DFT results

r2SCAN run on BaCu2Ga in R-3m finished: E_form = -0.25 eV per atom
r2SCAN run on AcRhN in P42/mmc finished: E_form = -0.93 eV per atom
HSE06+D3 run on rhombohedral ScGaCO in R3m finished: E_form = -1.38 eV per atom
r2SCAN run on cubic CuBe2 in Fd-3m finished: E_form = -0.15 eV per atom
r2SCAN+rVV10 run on tetragonal LaCoGe in P4/nmm finished: E_form = -0.60 eV per atom
r2SCAN+rVV10 run on rhombohedral Ca2AsI in R-3m finished: E_form = -1.65 eV per atom
r2SCAN+rVV10 run on orthorhombic Na3YIBr5 in Fdd2 finished: E_form = -1.85 eV per atom
r2SCAN run on rhombohedral Cs20K6Si6O25 in R3 finished: E_form = -2.06 eV per atom
r2SCAN run on Ba3CaNd8Pd4O20 in Fdd2, no spin finished: E_form = -2.85 eV per atom
r2SCAN run on hexagonal La3WO6(BO3) in P6_3 finished: E_form = -3.32 eV per atom
r2SCAN+rVV10 run on tetragonal PdPb2 in I4/mcm finished: E_form = -0.23 eV per atom
r2SCAN run on tetragonal LaMgSnSb in P4/nmm finished: E_form = -0.79 eV per atom